DFT results

r2SCAN meta-GGA gives Sc2SbS (R-3m) a ΔEf of -1.56 eV per atom.